{"formula": "TaNbCo6 intermetallic", "sg": "P4/mmm", "xc": "MACE-MPA-0 (machine-learned potential)", "mixing enthalpy with respect to Pm-3m TaCo3 and Pm-3m NbCo3 [meV per atom]": -3.027}